Computed values

SnSi2O6 in C222 | revTPSS (remark: doubtful: it includes the strain energy of another functional's geometry) | enthalpy of mixing ΔH_mix from the P6222 end members SiO2 and SnO2 3.874 meV/atom